Relaxed structures from a DFT study of Sn substituting for Al at the Σ5 (310)[001] symmetric tilt grain boundary in θ-CuAl2

They can include metastable forms and reference structures, such as a clean host or a free molecule. Learned potentials proposed many of the starting structures, and made any amorphous part.

A bicrystal and its third vector (Al111Cu56Sn), relaxed in r2SCAN:
168
Lattice="9.5995 0 0.0001 -2.3999 9.4891 0.0002 0.0003 0.0005 26.7514" pbc="T T T"
Cu 1.182 1.062 0.001
Cu 3.587 1.059 0.001
Cu 5.982 1.06 0.001
Cu 8.387 1.06 0.001
Al -0.015 3.394 0.001
Al 4.784 3.395 0.001
Al 2.383 5.231 0.001
Al 7.182 5.222 0.001
Al -0.018 6.388 0.002
Al 4.786 6.388 0.002
Al 2.382 8.308 0.001
Al 7.183 8.308 0.001
Al -0.017 8.804 1.518
Al 4.784 8.804 1.517
Al 2.386 2.553 1.648
Al 7.186 2.552 1.648
Cu -1.189 4.744 1.987
Cu 1.158 4.743 1.989
Cu 3.611 4.745 1.988
Cu 5.958 4.742 1.99
Al -0.016 0.727 2.249
Al 4.783 0.726 2.248
Al 2.383 6.948 2.269
Al 7.184 6.947 2.268
Al -0.017 3.114 3.516
Al 4.781 3.113 3.516
Al -0.016 6.298 3.622
Al 4.785 6.297 3.624
Cu -1.212 8.557 3.792
Cu 1.179 8.559 3.791
Cu 3.587 8.556 3.791
Cu 5.979 8.558 3.791
Al 2.384 1.299 4.081
Al 7.184 1.298 4.082
Al 2.384 4.497 4.219
Al 7.184 4.498 4.217
Al 2.383 6.933 5.384
Al 7.183 6.935 5.384
Al -0.017 0.59 5.471
Al 4.783 0.588 5.473
Cu 1.185 2.826 5.733
Cu 3.582 2.824 5.735
Cu 5.984 2.826 5.733
Cu 8.381 2.826 5.733
Al -0.015 5.07 6.004
Al 4.783 5.071 6.003
Al -0.016 8.294 6.056
Al 4.785 8.289 6.054
Al 2.38 1.191 7.302
Al 7.183 1.187 7.293
Al 2.383 4.408 7.345
Al 7.183 4.409 7.344
Cu -1.215 6.656 7.613
Cu 1.182 6.654 7.615
Cu 3.587 6.652 7.614
Cu 5.982 6.652 7.614
Al 2.384 8.889 7.885
Al 7.182 8.891 7.883
Al -0.018 2.547 7.967
Al 4.785 2.547 7.968
Al -0.021 4.984 9.123
Al 4.788 4.985 9.134
Al -0.019 8.188 9.255
Al 4.785 8.18 9.265
Cu 1.181 0.929 9.572
Cu 3.581 0.927 9.569
Cu 5.991 0.92 9.558
Cu 8.379 0.923 9.558
Al 2.382 3.189 9.727
Al 7.183 3.187 9.724
Al 2.393 6.379 9.827
Al 7.181 6.365 9.831
Al -0.046 2.532 11.121
Al 4.805 2.531 11.072
Al 7.161 8.737 11.107
Al 2.407 8.751 11.116
Cu 1.207 4.765 11.333
Cu 6.008 4.742 11.375
Cu 8.352 4.737 11.357
Cu 3.572 4.76 11.373
Al 4.784 6.938 11.703
Al -0.019 6.961 11.691
Al 2.377 0.551 11.786
Al 7.192 0.67 11.835
Al -0.078 1.115 13.377
Al 4.856 1.179 13.377
Sn 2.289 3.02 13.377
Al 7.307 3.104 13.372
Al 4.826 4.191 13.377
Al -0.026 4.594 13.377
Al 7.149 6.092 13.377
Al 2.417 6.151 13.377
Cu -1.223 8.412 13.377
Cu 1.192 8.449 13.377
Cu 3.59 8.429 13.377
Cu 5.981 8.387 13.377
Al 7.192 0.671 14.918
Al 2.377 0.55 14.968
Al 4.784 6.938 15.051
Al -0.019 6.961 15.063
Cu 6.007 4.743 15.38
Cu 8.352 4.737 15.397
Cu 1.207 4.765 15.421
Cu 3.572 4.76 15.381
Al -0.046 2.532 15.632
Al 7.161 8.737 15.647
Al 2.407 8.751 15.638
Al 4.805 2.531 15.682
Al 2.393 6.379 16.927
Al 7.181 6.365 16.923
Al 2.382 3.189 17.027
Al 7.183 3.187 17.03
Cu 1.181 0.929 17.182
Cu 3.581 0.927 17.185
Cu 5.991 0.921 17.196
Cu 8.379 0.924 17.196
Al -0.019 8.188 17.498
Al 4.785 8.181 17.488
Al -0.021 4.984 17.631
Al 4.787 4.985 17.62
Al -0.018 2.547 18.786
Al 4.785 2.547 18.786
Al 2.384 8.889 18.868
Al 7.182 8.892 18.871
Cu -1.215 6.657 19.14
Cu 1.182 6.655 19.139
Cu 3.587 6.653 19.14
Cu 5.982 6.652 19.14
Al 2.383 4.409 19.409
Al 7.184 4.409 19.41
Al 2.38 1.192 19.452
Al 7.184 1.188 19.461
Al -0.015 5.071 20.749
Al -0.015 8.295 20.697
Al 4.785 8.29 20.7
Al 4.783 5.071 20.751
Cu 1.185 2.827 21.021
Cu 3.582 2.824 21.019
Cu 5.984 2.827 21.021
Cu 8.381 2.827 21.021
Al -0.016 0.59 21.282
Al 4.783 0.589 21.281
Al 2.383 6.934 21.37
Al 7.183 6.936 21.37
Al 2.384 4.498 22.535
Al 7.184 4.498 22.536
Al 2.384 1.3 22.673
Al 7.184 1.299 22.672
Cu -1.212 8.558 22.962
Cu 1.179 8.56 22.963
Cu 3.587 8.557 22.963
Cu 5.98 8.559 22.963
Al -0.016 6.298 23.131
Al 4.785 6.298 23.13
Al -0.017 3.114 23.238
Al 4.782 3.114 23.238
Al -0.016 0.728 24.505
Al 4.783 0.727 24.506
Al 2.383 6.949 24.485
Al 7.184 6.948 24.486
Cu -1.188 4.745 24.766
Cu 1.159 4.744 24.765
Cu 3.611 4.746 24.766
Cu 5.958 4.743 24.764
Al 2.387 2.554 25.106
Al 7.186 2.553 25.106
Al -0.017 8.805 25.236
Al 4.785 8.805 25.237

A bicrystal and its third vector (Al55Cu28Sn), relaxed in r2SCAN:
84
Lattice="4.7997 0 -0.0001 2.3999 9.4891 -0.0008 -0.0004 -0.0022 26.789" pbc="T T T"
Cu 1.192 1.046 0.003
Cu 3.596 1.047 0.002
Al 4.794 3.386 0.003
Al 2.393 5.218 0.002
Al 4.794 6.374 0.002
Al 2.394 8.293 0.002
Al 4.794 8.781 1.515
Al 2.394 2.544 1.648
Cu 3.621 4.736 1.99
Cu 5.967 4.736 1.99
Al 4.793 0.715 2.248
Al 2.394 6.942 2.266
Al 4.794 3.103 3.513
Al 4.794 6.293 3.619
Cu 3.597 8.551 3.792
Cu 5.99 8.551 3.79
Al 2.393 1.291 4.081
Al 2.394 4.494 4.214
Al 2.394 6.93 5.381
Al 4.793 0.587 5.47
Cu 1.195 2.824 5.731
Cu 3.591 2.823 5.73
Al 4.793 5.068 6.002
Al 4.793 8.295 6.051
Al 2.393 1.189 7.297
Al 2.394 4.413 7.335
Cu 3.596 6.658 7.608
Cu 5.991 6.658 7.607
Al 2.394 8.894 7.885
Al 4.793 2.549 7.964
Al 4.793 4.989 9.116
Al 4.793 8.193 9.253
Cu 1.195 0.932 9.565
Cu 3.591 0.932 9.563
Al 2.392 3.194 9.719
Al 2.393 6.39 9.818
Al 4.792 2.535 11.107
Al 2.394 8.746 11.115
Cu 1.212 4.773 11.339
Cu 3.574 4.771 11.341
Al 4.792 6.974 11.694
Al 2.394 0.576 11.794
Al 4.791 1.137 13.396
Sn 2.393 3.054 13.4
Al 4.794 4.572 13.396
Al 2.392 6.172 13.395
Cu 3.593 8.433 13.396
Cu 5.992 8.432 13.396
Al 2.394 0.575 14.998
Al 4.792 6.975 15.098
Cu 1.212 4.774 15.453
Cu 3.574 4.772 15.452
Al 4.793 2.535 15.686
Al 2.394 8.745 15.677
Al 2.394 6.39 16.975
Al 2.393 3.192 17.073
Cu 1.196 0.931 17.228
Cu 3.592 0.93 17.229
Al 4.794 8.191 17.541
Al 4.794 4.988 17.676
Al 4.795 2.547 18.828
Al 2.395 8.891 18.908
Cu 3.597 6.655 19.187
Cu 5.992 6.655 19.186
Al 2.395 1.186 19.495
Al 2.395 4.41 19.458
Al 4.794 8.292 20.742
Al 4.795 5.064 20.79
Cu 1.197 2.819 21.061
Cu 3.593 2.819 21.061
Al 4.795 0.583 21.323
Al 2.394 6.925 21.413
Al 2.394 4.489 22.579
Al 2.395 1.287 22.712
Cu 3.598 8.546 23.002
Cu 5.99 8.546 23.002
Al 4.794 6.289 23.174
Al 4.794 3.098 23.279
Al 4.794 0.711 24.545
Al 2.394 6.937 24.527
Cu 3.62 4.731 24.803
Cu 5.967 4.731 24.803
Al 2.392 2.538 25.146
Al 4.793 8.776 25.279
